{"formula": "Sn₃GeO₈", "sg": "C2/m", "case": "+2% biaxial strain in the (001) plane", "xc": "DFT (PBEsol)", "electron effective mass m* [m_e]": 0.16}
{"formula": "BiCuO₂", "sg": "Immm", "case": "-1.5% biaxial strain in the (010) plane", "xc": "LAK", "electron effective mass m* [m_e]": 0.41}
{"formula": "AlGa₂InO₆", "sg": "Cm", "case": "+1% uniaxial strain along [010]", "xc": "DFT (PBEsol)", "electron effective mass m* [m_e]": 0.25}
{"formula": "AlGaInN₃", "sg": "Cm", "xc": "DFT (PBE)", "electron effective mass m* [m_e]": 0.15}